Simulation summary

When ordered Cd0.75Zn0.25Te [Pmm2, no. 25] is calculated with PET-MAD-S 1.6 (machine-learned potential), the lowest optical phonon at the zone centre (negative if imaginary) is 31.32 cm⁻¹. We ran DFT-PBEsol on Mg4Cu4As3P [I4mm] and found that its lowest optical phonon at the zone centre (negative if imaginary) is 79.29 cm⁻¹. We ran EAM (force field) on AuNi4 [R-3m, no. 166] (P = 2 GPa) and found that its lowest optical phonon at the zone centre (negative if imaginary) is 48.96 cm⁻¹. We ran DFT-PBEsol on GaAg3Ca2 [Cm, no. 8] and found that its lowest optical phonon at the zone centre (negative if imaginary) is 65.65 cm⁻¹, its electron-phonon coupling constant λ is 0.367 and its electrons' mean free path at 300 K is 6.341 nm.